Simulation summary

Within harmonic phonons (r2SCAN+U, with PBEsol+U's Born charges), V₅O₆(BO₃) [Cmc2₁, no. 36] is found to have an RMS displacement of O along one axis at 298 K (r2SCAN+U) of 0.092 Å and an O-projected average phonon frequency ω_avg (r²SCAN+U) of 461 cm-1.